First-principles data

r2SCAN+rVV10 gives an S atom (bonded to H and C, and to Al of the surface; donating an H bond to O) of intact adsorbed EtSH on bare α-Al2O3(1-102) (coverage 0.82 per nm²) (remark: at best metastable, as a reacted form is lower) a bond length S-H of 1.39 Å, a bond length S-C of 1.83 Å, a bond length S-Al (to the surface) of 2.44 Å, a hydrogen-bond length from H to its acceptor (donated to O) of 1.75 Å and a height above the adsorbate-free surface's top heavy atom of 2.0 Å.